Simulation summary

| crystal | space group | system | theory | remark | result |
|---|---|---|---|---|---|
| triclinic H2SeCl | P1 | P = 2 GPa | rVV10 | - | average volume per atom 16.7 Å3/atom |
| triclinic Y2Se2S | P-1 | - | PET-OMat-S (machine-learned potential) | - | average volume per atom 28.0 Å3/atom |
| monoclinic cesium rubidium palladium telluride Cs3RbPd2Te4 | C2 | P = 4 GPa | revPBE0 | - | theoretical min. direct gap 2.128 eV |
| orthorhombic intermetallic Nb3W2 | Fmmm | - | HSE | - | electronic DOS in a window of about ±0.4 eV centered on the Fermi energy 0.741 states/eV per atom |
| ScInN2 | P3m1 | -4.5% uniaxial strain along [1-100], other dimensions held | GGA-PBEsol | - | energy relative to the unstrained structure 22.24 meV/atom; tension-positive uniaxial stress -10.55 GPa |
| orthorhombic intermetallic WMo | Cmmm | cell parameters taken from TaMo | r²SCAN | - | avg. NN distance rNN 2.747 Å; average W-site bond length (8 nearest neighbors) 2.792 Å |
| Tl3AsSe3 | R3m | at 1 GPa | HSE | without LO-TO splitting | top zone-centre optical mode 251 cm-1 |
| triclinic manganese tin fluoride MnSnF6 | P-1 | cell parameters taken from CuSnF6 | r²SCAN | - | total magnetic moment per atom 0.62 μB per atom |
| rhombohedral Al7P5Sb2 | R3m | - | r²SCAN | - | average volume per atom 22.9 Å3/atom |
| trigonal cesium barium manganese bromide Cs2BaMnBr6 | P-3m1 | cell parameters taken from Cs2SrMnBr6 | r2SCANh | - | total magnetic moment per atom 0.50 μB per atom |
| monoclinic CsO2Cl | C2/c | - | HSE06+BSE | - | binding energy Eb of the lowest-energy direct exciton 3.852 eV; spectral position of the lowest-energy bright exciton 3.385 eV |
| bcc Mo | - | uniaxial [110] strain of +1% | spline MEAM (force field) | - | energy relative to the unstrained structure 1.346 meV/atom; tension-positive uniaxial stress 2.735 GPa |
| trigonal TiCrSiC3 | P3m1 | - | r2SCAN+SOC | - | electronic DOS in a window of about ±0.2 eV centered on the Fermi energy 0.195 states/eV per atom; largest local spin magnetic moment μ_spin 2.122 μB; largest orbital moment magnitude on any atom 0.020 μB |
| tetragonal intermetallic Sc4La | I4/m | - | HSE | - | electronic DOS in a window of about ±0.2 eV centered on the Fermi energy 1.218 states/eV per atom |
| cubic intermetallic MgScPtAu | F-43m | - | r²SCAN | - | electronic DOS in a window of about ±0.2 eV centered on the Fermi energy 0.465 states/eV per atom; Fermi-surface average of vF 8.579 10⁵ m/s; polarization-averaged intraband plasma energy 7.087 eV; direction-averaged resistivity scaling figure of merit (ρ0λ) 8.592 10⁻¹⁶ Ω m² |
| tetragonal cesium mercury tin selenide Cs2HgSnSe4 | I-4 | - | HSE | without LO-TO splitting | top zone-centre optical mode 232 cm-1 |
| trigonal hafnium titanium sulfide HfTi2S6 | P-31m | - | HSE06+D3(BJ) | - | theoretical min. direct gap 1.436 eV |
| rhombohedral intermetallic ZrNbAl3Ga | R3m | - | r²SCAN | - | formation enthalpy -0.48 eV atom⁻¹ |
| orthorhombic zinc bismuth iodide ZnBiI | Cmcm | uniaxial [001] strain of +0.8% | r2SCAN+D3(BJ) | - | lowest zone-centre optic mode frequency (negative when imaginary) 13.18 cm-1 |
| trigonal Ta2CO | P-3m1 | - | SevenNet-l3i5 (machine-learned potential) | without LO-TO splitting | top zone-centre optical mode 607 cm-1 |
| monoclinic magnesium cadmium zinc sulfide MgCdZn2S4 | Cm | ε_biax = +0.8% in the (001) plane | r²SCAN | - | static εr 8.2 |
| orthorhombic intermetallic W2IrRu | Cmmm | - | GGA-PBEsol | - | formation enthalpy -0.13 eV atom⁻¹ |
| monoclinic ZnCdMgSeS2 | C2 | - | r²SCAN | - | formation enthalpy -1.10 eV atom⁻¹ |
| rhombohedral Zn3Mg2S4Se | R3m | cell parameters taken from Mg2Cd3S4Se | HSE | - | theoretical min. direct gap 2.278 eV |
| tetragonal intermetallic WPt8 | I4/mmm | - | r²SCAN | - | lowest zone-centre optic mode frequency (negative when imaginary) 80.28 cm-1 |
| tetragonal intermetallic La2AgAl7 | P-4m2 | - | PET-MAD-S 1.6 (machine-learned potential) | without LO-TO splitting | top zone-centre optical mode 373 cm-1 |
| orthorhombic intermetallic TaPt2 | Cmcm | uniaxial [100] strain of +1.5% | HSE | - | lowest zone-centre optic mode frequency (negative when imaginary) 45.67 cm-1 |
| AgZn2GaS4 | I-42m | - | DFT-LDA | - | single-crystal elastic constant C33 106.3 GPa; single-crystal elastic constant C44 41.81 GPa; Poisson's ratio (Voigt–Reuss–Hill average) 0.337; polycrystalline longitudinal elastic wave velocity vl 5.180 km s⁻¹; transverse sound velocity vt of the polycrystalline aggregate 2.570 km s⁻¹; Debye temperature from elastic wave velocities 318.6 K |
| monoclinic Pb6STe5 | C2/m | - | TASK | - | theoretical min. direct gap 1.496 eV |
| trigonal Ti4CSb2N | P-3m1 | - | GGA-PBEsol | - | intrinsic resistivity at 300 K 20.1 uOhm cm |
| tetragonal barium lanthanum silver fluoride Ba2LaAgF8 | I4/mmm | - | HSE | - | theoretical min. direct gap 5.590 eV |
| monoclinic intermetallic Sr4Pt | P2/m | cell parameters taken from Ba4Pt | PBEsol+SOC | - | electronic DOS in a window of about ±0.2 eV centered on the Fermi energy 0.734 states/eV per atom |